{"compound": "quartz (SiO2)", "space_group": "P3_221", "system": "H interstitial defect complexed with B incorporated on the Si sublattice, charge +1, spin 1/2, about C1 symmetry, nucleus: O with 2 Si at 1.60 to 1.64 Å, 2.63 Å from the atom with the most spin", "method": "r2SCAN on HSE06 geometries", "remark": "HSE06, which gave the structure, may spread the hole too far", "quadrupole coupling eQVzz/h of ¹⁷O [MHz]": -5.07, "net spin on the atom (in its Voronoi cell) [electrons]": 0.054}
{"compound": "baddeleyite-type HfO2", "system": "W interstitial defect, charge -1, spin 1/2, about C1 symmetry, nucleus: O with 3 Hf at 2.13 to 2.21 Å and 1 W at 2.14 Å, 2.14 Å from the atom with the most spin", "method": "hybrid DFT (HSE06)", "remark": "the sign means little, as η is near 1", "quadrupole coupling eQVzz/h of ¹⁷O [MHz]": -2.64, "field-gradient asymmetry η": 0.98}
{"compound": "wurtzite ZnO", "space_group": "P63mc", "system": "Mg on Zn's site next to a vacancy of Zn, charge -1, spin 1/2, about Cs symmetry, nucleus: O with 4 Zn at 1.96 to 1.99 Å, 3.01 Å from the atom with the most spin, mean of 2 alike", "method": "r2SCAN on HSE06 geometries", "quadrupole coupling eQVzz/h of ¹⁷O [MHz]": -0.54, "net spin on the atom (in its Voronoi cell) [electrons]": 0.038}
{"compound": "HfSiO4", "space_group": "I41/amd", "system": "B on Si's site, charge 0, spin 1/2, about Cs symmetry, nucleus: O with 1 B at 1.45 Å and 2 Hf at 2.14 to 2.22 Å, 2.5 Å from the atom with the most spin, mean of 2 alike", "method": "r2SCAN on HSE06 geometries", "quadrupole coupling eQVzz/h of ¹⁷O [MHz]": -3.46, "net spin on the atom (in its Voronoi cell) [electrons]": 0.073}